First-principles data

crystal  space group  system  method  remark  result
a free-standing (100) film of 8 cation layers cut from tetragonal (P42/nmc) HfO2  -  indexed on a 3.6 × 3.6 × 5.2 Å cell, with 3 NH3 taken up on each face per 37 Å² cell  r²SCAN+rVV10  not checked against measurements; some molecules are loosely bound and turn easily; sensitive to the arrangement of H  cation layer 1–2 spacing (numbering from the higher-E_vac side) 1.525 Å; cation layer 2–3 spacing (numbering from the higher-E_vac side) 1.965 Å; cation layer 3–4 spacing (numbering from the higher-E_vac side) 1.684 Å; cation layer 4–5 spacing (numbering from the higher-E_vac side) 1.874 Å; cation layer 5–6 spacing (numbering from the higher-E_vac side) 1.677 Å; cation layer 6–7 spacing (numbering from the higher-E_vac side) 1.982 Å
clean W(110)  -  reaction Mo(CO)6 → Mo(CO)5* + CO* at a full inhibitor layer of trimethylamine (bound by NMe3 → C3H8N* + ½ H2; 3.4 per nm²), less one molecule per cell,, surface cell area 1.48 nm², p = 10 Pa  transition-state theory on rev-vdW-DF2//r²SCAN+rVV10  not checked against measurements; an upper limit; the inhibitors move aside, over an unknown barrier; with estimated vibrations  log10 of the reactive sticking coefficient at 250 °C 0.0
a-InGaZnO4 (cooling rate 270 K/ps)  -  O atom (neighbours Ga at 1.78 Å (which has 4 O), Zn at 1.91 Å (4 O), Zn at 2.03 Å (3 O); 2.67 Å from the defect) at an O vacancy holding one H (charge -1; as H on metal; the missing O was bonded to 1 In, 1 Ga and 2 Zn; nearest metals Zn at 1.8 Å, In at 2.0 Å, Ga at 2.2 Å, Zn at 2.3 Å and In at 3.4 Å)  HSE06 ΔSCF on r²SCAN geometries  not checked against measurements; a learned potential made the glass; it may ionize in a larger cell; metals trap two of the electrons, and in HSE06 such forms are almost never as stable as charge +1; includes a lasting rearrangement of the glass; without the cell's charged background, about 0.2 eV higher per unit of positive charge  O 1s BE shift vs. mean O BE of the defect-free film -0.27 eV
V2C  Pbcn, No. 60  -  rev-vdW-DF2  -  top of the phonon spectrum, neglecting LO/TO splitting 737 cm^-1; zero-point vibrational energy (ZPVE) 0.073 eV atom⁻¹; S_vib at 298 K per mole of formula units 50.4 J/(mol K)
the aqueous conversion of [Ga(NH3)2(OH)(H2O)3]²⁺ (octahedral, singlet) to [Ga(NH3)2(OH)(H2O)]²⁺ (tetrahedral, singlet)  -  balanced by liquid water  r²SCAN-D4/SMD//B3LYP-D4 with no outer waters  not checked against measurements  standard free energy change ΔG° at 25 °C 22.5 kJ mol⁻¹
a-Si3N4 with 4.3 NH2/nm² and 4.3 NH/nm²  -  reaction N-H* + ZrCl4 → N-ZrCl3* + HCl, lateral cell area: 1.16 nm²  HSE06-D3(BJ)//r²SCAN+rVV10  not checked against measurements; its edge-sharing tetrahedra may be unusually reactive; one patch of a glass that a learned potential made; the slab has a lower form  reaction energy to the adsorbed products, relative to the separated reactants -1.22 eV; reaction energy to the fully separated products, referenced to the separated reactants -0.75 eV; E_des of the gaseous product 0.47 eV
aqueous conversion of [Ga(C4H4O4)(H2O)5]⁺ (octahedral, singlet, ligand bound by 1 carboxyl O) to [Ga(C4H5O4)(OH)(H2O)3]⁺ (octahedral, singlet, ligand bound by 2 carboxyl O, protonated at carboxyl O)  -  balanced by liquid water; ligand, in any protonation state: succinate  LC-ωPBE-D3(BJ)/SMD//B3LYP-D4 with no outer waters  not checked against measurements  standard free energy change ΔG° at 25 °C -9.4 kJ mol⁻¹
CdTe  F-43m, No. 216  CTB on (111), rotational twin, ε_zz = +3% (z normal to the twin plane), with the work term at that fixed stress included  PBEsol on r²SCAN geometries  not checked against measurements  fault energy per unit area 4.6 mJ/m²
gaseous V2F6O2, the dimer of VOF3  -  from the crystal with space group P21/c, 4 formula units per primitive cell  rev-vdW-DF2  -  total dipole moment 0.00 D; minimum harmonic wave number 41 cm^-1
gas-phase ion-pair dissociation e⁻ + RhCl2 → RhCl⁺ + Cl⁻ + e⁻  -  -  r²SCAN-D4//ωB97X-D3(BJ)  not checked against measurements  thermochemical threshold at 0 K 8.68 eV
m-HfO2(001)/a-SiO2 heterostructure  -  O atom (bonded to 3 Si at 1.77 to 1.81 Å; 4.0 Å from the defect's centre; 4.0 Å into the amorphous SiO2 from the interface) at an O vacancy (charge +2; 3.5 Å into the amorphous SiO2 from the interface) in a stack  PBEsol ΔSCF on HSE06 geometries  atoms' shifts narrowly missed their lab check; one small model of the interface; includes a wider rearrangement of the stack; atoms move off their sites; includes this model's interface dipole  screening part of the O 1s XPS chemical shift, measured from the mean line position within the monoclinic HfO2 with the defect absent 1.23 eV
bare Ru(0001) vs. methylated amorphous SiO2 standing in for SiOCH, σ(Si-CH3) = 2.8 nm⁻², σ(OH) = 1.4 nm⁻²  -  initial uptake of tricarbonyl(2,3-dimethylbutadiene)ruthenium after the inhibitor trimethoxy(propyl)silane (100 Pa; a full layer wherever it stays), precursor pressure at the surface 10 Pa  transition-state theory on rev-vdW-DF2//r²SCAN+rVV10 (no better than guessing on published processes)  this method missed its lab check on sticking probabilities; first steps on ideal surfaces, not a film's selectivity; one patch of a glass that a learned potential made; the limits are for a further step that takes 1 s or no time; the slab may have a lower form; this approach missed its lab check on selectivity; uptake on Ru(0001) may be too high; uptake on SiOCH may be too low  log10 uptake-rate ratio, Ru(0001) over SiOCH, at 250 °C (lower bound) -5.4; log10 uptake-rate ratio, Ru(0001) over SiOCH, at 350 °C (lower bound) -4.5; maximum log10 ratio of uptake rates, Ru(0001) over SiOCH, at 250 °C (upper bound) -2.9; maximum log10 ratio of uptake rates, Ru(0001) over SiOCH, at 350 °C (upper bound) -2.1
HfO2/Si(001)  -  O atom (bonded to 3 Hf at 2.01 to 2.18 Å; 3.7 Å from the defect's centre; 3.1 Å into the amorphous HfO2 from the interface) at an O vacancy (charge +1; spin moment 1 μB; 0.9 Å into the amorphous HfO2 from the interface) in a stack  r²SCAN ΔSCF on HSE06 geometries  atoms' shifts narrowly missed their lab check; one small model of the interface; the mean of any spin-split line  ΔE_B(O 1s) referenced to the average line position inside the a-HfO2 layer without the defect 0.27 eV
gaseous TaMeCl4⁻  -  doublet, anion of: tetrachloro(methyl)tantalum  ωB97X-D3(BJ)  -  tantalum–carbon distance 2.146 Å; center-to-ligand d_min(Ta–Cl) 2.347 Å; longest center-to-ligand Ta–Cl distance 2.417 Å; minimum bond angle θ(C–Ta–Cl) 89 °; largest angle subtended at Ta by C and Cl 115 °; smallest Cl–Ta–Cl valence angle 90 °
(100) surface of δ-ZnCl2  -  reaction Zn* + 2 Cl* + 2 THF(g) → Zn vacancy + ZnCl2(THF)2(g) at a top Zn atom (originally bonded to 4 Cl), lateral cell area of 1.82 nm²  rev-vdW-DF2//r²SCAN+rVV10  not checked against measurements  overall reaction energy, normalised to the number of atoms removed 0.84 eV
two-atom system of uncharged N and Cu in free space  -  lowest potential curve found, separated-atom asymptote set to zero  scalar-relativistic Hartree-Fock  not checked against measurements  pair potential V(r) at r = 0.125 Å 9782.6 eV; pair potential V(r) at r = 0.15 Å 7066.5 eV; pair potential V(r) at r = 0.2 Å 3998.6 eV; pair potential V(r) at r = 0.25 Å 2470.1 eV; pair potential V(r) at r = 0.3 Å 1640.8 eV; pair potential V(r) at r = 0.35 Å 1146.9 eV
polar orthorhombic (Pca21) ZrO2 with Ga on 6.25% of the cation sites and compensating vacancies on 1.56% of the O sites  -  (001) film, -3% epitaxial strain, one Zr30Ga2O63 SQS supercell  r²SCAN+rVV10  -  mean Born dynamical charge of Ga 3.55 e; mean Born dynamical charge of Zr 5.35 e; mean Born dynamical charge of O -2.66 e
Ti(CH3CH(CH3)O)2(NH3) adsorbed on N/Ti-terminated TiN(100)  -  -  RPBE//rev-vdW-DF2  the same calculation in rev-vdW-DF2 missed its lab check  E_form (ref. Ti(s), CH4(g), H2O(g), NH3(g), H2(g)) 3.12 eV
amorphous indium gallium zinc oxide with an atomic ratio of In:Ga:Zn = 1:3:6  -  O atom (bonded to 1 Ga and 3 Zn; 3.32 Å from the defect) at an O vacancy holding two H (charge 0; as two H on metals; the missing O was bonded to 1 Ga and 3 Zn; nearest metals Ga at 1.9 Å, Zn at 2.0 Å, Zn at 2.0 Å, Zn at 2.3 Å and Ga at 3.4 Å)  DFT (r2SCAN)  not checked against measurements; a learned potential made the glass; with the core hole its sign may differ  initial-state contribution to the O 1s binding energy shift from the average over O atoms in the defect-free film 0.40 eV; initial-state O 1s core-level binding energy shift relative to the same atom in the defect-free structure 0.13 eV
amorphous indium gallium zinc oxide with an atomic ratio of In:Ga:Zn = 3:1:1  -  O atom (bonded to 4 In; 3.29 Å from the defect) at an O vacancy (charge 0; the missing O was bonded to 2 In and 1 Zn; nearest metals In at 1.3 Å, In at 2.2 Å, Zn at 2.8 Å, Ga at 3.2 Å and In at 3.5 Å)  DFT (r2SCAN)  such values missed their lab check; a learned potential made the glass; includes a lasting rearrangement of the glass  C_Q(¹⁷O) 2.62 MHz; EFG tensor asymmetry 0.48
gas-phase dissociative electron attachment e⁻ + SiH2(NHtBu) → SiH(NHtBu)⁻ + H  -  -  ωB97M-V//ωB97X-D3(BJ)  not checked against measurements  thermochemical threshold at 0 K 2.11 eV
gas-phase dissociation GeMeI⁻ → GeMe⁻ + I  -  -  ωB97M-V//ωB97X-D3(BJ)  not checked against measurements  E_diss at 0 K 3.35 eV
N2H4 adsorbed on the Ru(0001) surface precovered with 9.8 × 10^14 NH/cm²  -  simulation cell of 1.02 nm² in the surface plane  optB88-vdW//rev-vdW-DF2  the same calculation in rev-vdW-DF2 missed its lab check on clean surfaces; the layer rearranges into a higher form than its reference, and a lower one may exist  energy of adsorption (negative = exothermic) -0.76 eV; change in E_ads with respect to the pristine surface (positive = less strongly bound) 0.92 eV
sixth transition state in the aqueous cleavage of the Ta-O bond of TaO(OH)2-OTaO(OH)2 (a cluster model of Ta2O5) by two HF  -  3 further explicit waters, etchant at 1 mol/L, its parts already together, a path on which the metal first binds the new group; at this point: Ta-O breaks  ωB97M-V/SMD//B3LYP-D4  -  Wiberg bond order between the central Ta and the leaving O 0.03; IAO net charge q(Ta) of the central atom 2.02 e; IAO charge on the leaving O -0.70 e
diamond-cubic Ge  Fd-3m  N on Ge's site next to P on Ge's site, in its lowest form at each charge  hybrid DFT (HSE06)  -  ΔE_f (q = 0) at a hydrostatic volume change ΔV/V_0 = -1.5% -166 meV; ΔE_f (q = 0) at a hydrostatic volume change ΔV/V_0 = +1.5% 156 meV; formation energy relative to the unstrained crystal at -2% biaxial strain in the (001) plane, most stable orientation, defect charge 0 -320 meV; formation energy relative to the unstrained crystal at +2% biaxial strain in the (001) plane, most stable orientation, defect charge 0 244 meV; strain-induced shift in formation energy for the lowest-energy defect orientation, uniaxial stress along [110], -1% strain, q = 0 -150 meV; strain-induced shift in formation energy for the lowest-energy defect orientation, uniaxial stress along [110], +1% strain, q = 0 -15 meV
SiO2 on a Si(001) substrate (model #2)  -  Si dangling bond (backed by three Si, a centre of the Pb family) near the interface, 1.2 Å into the Si from interface 2, total charge 0, reaction: Si-H + H′2 → Si-H′ + HH′  RPBE  one path at one site in one model; the reactants have a lower arrangement; the same calculation in HSE06 missed its lab check  forward energy barrier 2.23 eV; ΔE = E_final − E_initial -0.14 eV
α-cristobalite SiO2(101) with 4.9 single silanols per nm²  -  band of the Si-O stretch of O bonded to Hf and Si (mixed with the Hf-O stretch of O bonded to Hf and Si; one mode per cell) at the reacting site after the step O-HfCl3* + H2O → O-HfCl2(OH)* + HCl (earlier: HfCl4 binds at O-H and loses Cl as HCl), 1.6 nm² cell  r²SCAN+rVV10  such values missed their lab check in r2SCAN+rVV10; the product may have lower forms  harmonic frequency ω 1016 cm^-1; harmonic vibrational frequency upon H-to-D isotopic substitution 1024 cm^-1
a-In-Ga-O (cation ratio In:Ga = 3:1)  -  O atom (bonded to 3 In and 1 Ga at 1.97 to 2.30 Å), pristine, quenched model 2  HSE06 on r²SCAN geometries  such values missed their lab check; a learned potential made the glass  C_Q(¹⁷O) 2.40 MHz
t-ZrO2 (001) slab in vacuum (P42/nmc, 6 cation layers)  -  indexing cell 3.6 Å × 3.6 Å × 5.2 Å, O-to-NH substitution density of 1 per 26 Å² per side  HSE06 on r²SCAN+rVV10 geometries  not checked against measurements; sensitive to the arrangement of H; the k-mesh can miss a band edge  E_vac − E_VBM averaged over both surfaces 6.29 eV; depth of the conduction band minimum below the vacuum level, averaged over both faces 2.37 eV; computed E_g (counting any surface states) 3.92 eV
gas-phase reaction InCl2(OCH2CF3) → InCl2 + OCH2CF3  -  -  PBE0-D3(BJ)  -  R(In-O_LG) in the reactant, LG = leaving group 1.993 Å; total bond order to the leaving ligand (Wiberg-Mayer analysis) 0.68; relaxed stretching force constant of the bond being broken 267 N/m; Σq_Bader over the atoms of the leaving ligand, reactant state -0.63 e; electronic dissociation energy to unrelaxed fragments 306 kJ mol⁻¹
Si28B24N54C8H10 model of amorphous SiBCN with 8 at.% hydrogen  -  reaction B-C + NH3 → B-NH2 + H-C of one molecule with one B-C bond, single typical site: bond length 1.62 Å, B under attack with 2 N and 1 C neighbors, departing C with 3 B and 1 Si neighbors at 104°, 113° and 133° to the bond  PBE0-D3(BJ) on r²SCAN+rVV10 geometries  barely checked against measurements; the glass is a bond-switching model; other bonds change too; this glass's gap and easiest reactions may be those of defects; probably about 0.2 eV too low, to judge by coupled cluster on molecules; includes the molecule's move from another atom, where it may react more easily  E_TS − E(lowest state of the molecule beside the bond) 3.06 eV
B4C  Cm, No. 8  Zn_i defect  r²SCAN with HSE06 band edges  a lower state may be missing  highest thermodynamically stable charge state 2 e; q_min (lowest stable charge state) -2 e